TlNaSbCl<sub>6</sub> (P312), neutral O interstitial (O<sub>i</sub>), 27-atom simulation cell by r2SCAN → average DOS within approximately ±0.4 eV of the Fermi level 0.124 states/eV per atom
MoOBr<sub>3</sub>Cl (P1) by r2SCAN+rVV10 → electron effective mass 1.01 m0
Ir<sub>2</sub>Nb<sub>2</sub>Ca (I4/mmm) by r2SCAN → a-axis length 4.459 Å, cell length c 10.36 Å
Ga8Te3Se5 (P3m1), Sb substituting for Se (site 5 of 5), 6.67% Sb by HSE06 (remark: doubtful) → total magnetization of the cell 0.500 Bohr magnetons, largest local magnetic moment (spin contribution) 0.136 Bohr magnetons